amorphous ternary oxide containing gallium and zinc in a mole ratio of 5 to 1, H atom (neighbours Ga at 1.58 Å (which has 3 O), Ga at 1.77 Å (4 O); nearest O at 2.30 and 2.46 Å) at an O vacancy with two H 3.8 and 4.0 Å away (charge +1; as unbonded H and H on metal; the missing O was bonded to 3 Ga; the metals nearest to the vacant site are Ga at 1.7 Å, Ga at 2.1 Å, Ga at 2.5 Å, Ga at 3.0 Å and Ga at 3.4 Å) by LAK on r2SCAN geometries (remark: a learned potential made the glass; this form is never the stable one in HSE06) -> ¹H a_iso 4.3 MHz, A_min(¹H) (hyperfine principal value of smallest magnitude) 2.3 MHz, A_mid(¹H) (hyperfine principal value of intermediate magnitude) 2.5 MHz, strongest principal hyperfine coupling to the hydrogen-1 nucleus 8.0 MHz